Computed values

FeNi6Zn2 (space group P-62m) / r2SCAN / Fe-3d N(EF) per eV per Fe atom 0.31 / Ni-3d N(EF) per eV per Ni atom 0.75 / Zn-3d N(EF) per eV per Zn atom 0.012
KSF5 (space group Cc, No. 9) / r2SCAN / main component Vzz of the EFG tensor at K 0.80 ×10²¹ V/m² / K-site field-gradient asymmetry parameter 0.61 / unsigned quadrupole coupling constant (QCC) of K 1.17 MHz / maximum potassium nuclear quadrupole resonance (NQR) frequency 0.621 MHz / main component Vzz of the EFG tensor at S -14.6 ×10²¹ V/m² / S-site field-gradient asymmetry parameter 0.01
TcCa2LiN4 (space group Pmn21, No. 31) / r2SCAN / density ρ 3.26 g/cc
C8H16Br2CuN8O2 (space group P21/c, No. 14) / r2SCAN+rVV10 / occupation n_2p per N atom 2.8 / VBM-referenced center of mass of the occupied N 2p partial DOS -5.10 eV / occupation n_1s per H atom 0.7 / VBM-referenced center of mass of the occupied H 1s partial DOS -5.75 eV / occupation n_4p per Br atom 5.6 / VBM-referenced center of mass of the occupied Br 4p partial DOS -1.10 eV
C26H36Al2Cl6N2 (space group P-1, No. 2) / r2SCAN+rVV10 shifted to the HSE06 gap / n(0) 1.74 / high-frequency dielectric constant 3.02 / n(589 nm) 1.58 / birefringence in the long-wavelength limit 0.155 / double refraction for 589 nm light 0.425 / lowest photon energy with direct absorption coefficient α_dir ≥ 1 μm⁻¹ 1.93 eV
AgLaCaSi3 (space group Fmmm, No. 69) / r2SCAN / V/N 22.1 Å³ per atom
ReZrSi (space group P-62m, No. 189) / r2SCAN / ε2^inter(3 eV) 22 / ε2^inter(5 eV) 12
Ga5Ba (space group P6/mmm, No. 191) / r2SCAN / nearest-neighbour spacing d(Ga–Ga) 2.65 Å / Ba–Ga nearest-neighbor distance 3.53 Å
Au6MgCa3Ge4 (space group Imm2, No. 44) / r2SCAN / perceptual lightness L* 77 / CIE 1976 a* coordinate 0.00 / CIELAB yellow-blue coordinate b* -3 / C*ab 3
NiNbTi (space group Ima2, No. 46) / r2SCAN / average QTAIM charge of Ti 1.12 e / average QTAIM charge of Nb 0.18 e / average QTAIM charge of Ni -1.31 e
Rb3VF6 (space group P-1) / r2SCAN+U shifted to the HSE06 gap / lowest photon energy with direct absorption coefficient α_dir ≥ 1 μm⁻¹ 7.40 eV / computed optical absorption onset relative to Eg 3.69 eV / lowest photon energy with direct absorption coefficient α_dir ≥ 10 μm⁻¹ 7.64 eV / direct absorption coefficient at 589 nm 0.00 per μm / ideal solar conversion efficiency of a 0.5 micron thick PV cell without phonon-assisted absorption 0.1 %
PtPdRhMo (space group P4mm, No. 99) / r2SCAN / average interband ε₂ between 800 and 2500 nm 58
Gd2RuGa6 (space group Fm-3m) / r2SCAN / enthalpy of formation -0.61 eV per atom
Mn4YLaSi4 (space group P4/mmm, No. 123) / r2SCAN / main component Vzz of the EFG tensor at La -0.63 ×10²¹ V/m² / La-site field-gradient asymmetry parameter 0.00 / unsigned quadrupole coupling constant (QCC) of La 3.13 MHz / maximum lanthanum nuclear quadrupole resonance (NQR) frequency 0.671 MHz / main component Vzz of the EFG tensor at Y -2.38 ×10²¹ V/m² / Y-site field-gradient asymmetry parameter 0.00
AuMg2Ge (space group Pmmn, No. 59) / r2SCAN / bare Drude plasma energy 6.77 eV / lowest bare plasma energy over all polarisations 5.46 eV / lowest plasmon frequency 13.29 eV / Q_LSP (−ε′/ε″) at 633 nm 1.4 / fraction of incident sunlight absorbed by an opaque specimen 20 % / luminous transmittance of a 10 nm thick film 22 %
CoCr2TiO6 (space group R3) / r2SCAN+U shifted to the HSE06 gap / n(0) 2.29 / high-frequency dielectric constant 5.23 / n(589 nm) 2.38 / birefringence in the long-wavelength limit 0.046 / double refraction for 589 nm light 0.048 / Abbe no. 18
V4SiC2S (space group P-6m2, No. 187) / r2SCAN / intensity reflection coefficient at 450 nm 43 % / intensity reflection coefficient at 550 nm 53 % / intensity reflection coefficient at 633 nm 57 % / intensity reflection coefficient at 650 nm 56 %
Zn3Zr3N (space group Fd-3m, No. 227) / r2SCAN / ε2^inter(0.5 eV) 63 / ε2^inter(0.75 eV) 54 / ε2^inter(1 eV) 42 / ε2^inter(1.25 eV) 25 / ε2^inter(1.5 eV) 21 / ε2^inter(2 eV) 17
NiY2B4O10 (space group P21/c, No. 14) / r2SCAN+U / magnetization 0.15 T
W2CuSmO8 (space group P-1, No. 2) / r2SCAN (remark: 4f levels left out) / band gap pressure coefficient 4.2 meV/GPa / computed slope of Eg versus the natural logarithm of volume -0.41 eV / bulk modulus 95.5 GPa
NbMoAl6 (space group P4/mmm) / r2SCAN / Nb-4d N(EF) per eV per Nb atom 0.23 / Mo-4d N(EF) per eV per Mo atom 0.29 / Al-3p N(EF) per eV per Al atom 0.051
La6C2O3N (space group C2/m, No. 12) / r2SCAN / Re(ε) at 633 nm 3.7 / imaginary dielectric function ε2(633 nm) 4.2
Ca4Cu3Sb8 (space group P-4m2) / r2SCAN+rVV10 / small-sphere absorption in water over the 400–700 nm range 28 μm²/μm³ / small-sphere absorption in water over the 700–1350 nm range 5.5 μm²/μm³
PbIr2O6 (space group P-31m) / r2SCAN / ⟨V_Bader⟩(Pb) 20.6 Å³ / ⟨V_Bader⟩(Ir) 11.8 Å³ / ⟨V_Bader⟩(O) 12.9 Å³